DFT results

According to LDA, CsHBrI (Pm) has a GH of 5.82 GPa, a VRH-averaged elastic modulus E of 14.91 GPa, a polycrystalline Poisson's ratio ν (Hill average) of 0.282, a polycrystalline longitudinal sound velocity of 2.243 km s⁻¹ and a transverse wave speed cT in a polycrystalline solid of 1.236 km s⁻¹.

According to PBEsol, CaAl2SiGeO8 (P3) has a GH of 41.51 GPa, a VRH-averaged elastic modulus E of 109.2 GPa, a highest Γ-point phonon frequency of the simulation cell of 1112 cm^-1, an energy relative to the composition-weighted average of CaAl2Si2O8 and CaAl2Ge2O8 in their P-3 forms of 4.800 meV atom⁻¹, a polycrystalline Poisson's ratio ν (Hill average) of 0.315 and a polycrystalline longitudinal sound velocity of 7.026 km s⁻¹.

According to MACE-MPA-0 (machine-learned potential), NbIr2Ga (I4/mmm) has a GH of 97.64 GPa, a VRH-averaged elastic modulus E of 258.7 GPa, an elastic stiffness coefficient c11 of 344.4 GPa, an elastic stiffness coefficient c12 of 215.2 GPa, an elastic stiffness coefficient c13 of 184.9 GPa and an elastic stiffness coefficient c33 of 352.9 GPa.

At the SevenNet-l3i5 (machine-learned potential) level, Zr2PdGa (P4/mmm) (remark: doubtful: it relaxed to a cell whose proportions differ from the given one's by over 8%) shows a GH of 18.73 GPa, a VRH-averaged elastic modulus E of 53.49 GPa, an elastic stiffness coefficient c11 of 130.9 GPa, an elastic stiffness coefficient c12 of 112.7 GPa, an elastic stiffness coefficient c13 of 137.4 GPa and an elastic stiffness coefficient c33 of 177.2 GPa.